Ni(iPr-amd)2 adsorbed on Ni-terminated δ-Ni2Si(100) (axes b < a < c), iPr-amd: N,N'-diisopropylacetamidinate; optB88-vdW//rev-vdW-DF2 (remark: the same calculation in rev-vdW-DF2 missed its lab check); ΔE$_{ads}$ (negative for stable adsorption): -3.41 eV; ΔE$_f$ [Ni(s), CH$_4$(g), NH$_3$(g), H$_2$(g) reference]: 11.26 eV
adsorption system of TaF$_5$ on hydroxylated HfO$_2$($\bar{1}$11) (monoclinic phase), 2.3 terminal and 2.3 bridging OH nm^-2, molecularly adsorbed at 0.76 per nm²; r2SCAN+rVV10 (remark: not checked against measurements; partly dissociated, with a bond stretched by over 18%; distant slab atoms move, so it may depend on the cell's size; counts from the monomer, though the vapour can be largely dimers; a bond of the surface opens); binding energy to the surface (negative if bound): -3.66 eV